* CoV on amorphous ZrO2: r²SCAN (remark: a learned potential made the glass) vacuum WF of the gate electrode with the dielectric removed 4.037 eV, rigid work of separation 2.987 J m⁻²
* NbTa/HfO₂: r²SCAN (remark: a learned potential made the glass) vacuum WF of the gate electrode with the dielectric removed 3.773 eV, rigid work of separation 3.357 J m⁻²
* crystalline Al₃Hf/Al₂O₃, interfacial oxygen 2 nm⁻²: r²SCAN (remark: a learned potential made the glass) vacuum WF of the gate electrode with the dielectric removed 4.101 eV, rigid work of separation 2.487 J m⁻²
* crystalline MoScN2 on amorphous Al2O3 with 2 O/nm² between them: r²SCAN (remark: a learned potential made the glass) vacuum WF of the gate electrode with the dielectric removed 4.576 eV, rigid work of separation 3.078 J m⁻²